crystal & symmetry & case & functional & remark & result & experiment \\
\hline
ScPt3Ge & P4mm & - & HSE06 & - & V/N 18.1 Å^3/atom & - \\
BaLi4Sb2 & R-3m & - & r2SCAN & - & D_calc 3.905 g/cm³; mean nearest-neighbour (NN) spacing 2.910 Å; unit-cell parameter a 4.773 Å; c lattice constant 26.42 Å; first-shell ⟨d⟩ at the Li site 2.984 Å & - \\
AuNiF6 & R-3 & - & HSE06 & - & maximum local spin moment 1.708 μB & - \\
Pt2FePd & Imm2 & lattice parameters set to Pt2FeCo values & HSEsol & - & calculated band-gap energy 0.00 eV & - \\
LaFeNb2O7Br & P4/mmm & - & PET-OMat-S (machine-learned potential) & - & min. optical phonon freq. at Γ (imag. as negative) -169.5 cm-1 & - \\
ScTaNi4Ga2 & P-6m2 & - & MACE-MPA-0 (machine-learned potential) & - & V/N 14.1 Å^3/atom & - \\
Ba2FeTaO6 & P4/mmm & on the lattice of Sr2FeTaO6 & TPSS & - & magnetic moment per atom 0.39 μB per atom & - \\
Ga4NPAs2 & P3m1 & - & PET-OMAD-S (machine-learned potential) & - & V/N 19.1 Å^3/atom & - \\
InGa2BSb4 & R3m & at 1 gigapascals & HISS & - & V/N 26.6 Å^3/atom & - \\
PbFCl-type BiOBr & - & -1.5% (001) biaxial strain & rev-vdW-DF2 & - & directionally averaged hole effective mass (harmonic mean) 1.013 m0; median optical excitation energy 5.259 eV; E_strain 4.281 meV/atom; mean biaxial stress (tension positive) -2.134 GPa & - \\
InAlPAs & Pmm2 & - & GW (G0W0 from HSE06) & - & calculated band-gap energy 2.13 eV & - \\
TaAl2 & Pnma & - & PBEsol & - & electronic density of states near the Fermi level (within about 0.4 eV) 0.403 states/eV per atom; total-energy difference E − E_P6422 -216.1 meV/atom & - \\
In2Sn2O5 & P-3m1 & lattice parameters set to In2Zn2O5 values & r2SCAN+rVV10 & - & electronic density of states near the Fermi level (within about 0.2 eV) 0.079 states/eV per atom & - \\
Cs2Pb2AsP & R3m & - & PBEsol & - & E_form -0.30 eV per atom & - \\
SnSe2 & Pa-3 & - & MACE-MPA-0 (machine-learned potential) & doubtful: it includes the strain energy of another functional's geometry & E_form -0.12 eV per atom & SnSe2 (P-3m1): formation enthalpy = -124.7 kJ/mol (298 K) \\
rock-salt SnSe & Fm-3m & +0.75% biaxial strain in the (111) plane & r2SCAN & - & calculated band-gap energy 0.00 eV & unstrained SnSe (Pnma): band gap = 0.86 eV (300 K, indirect) \\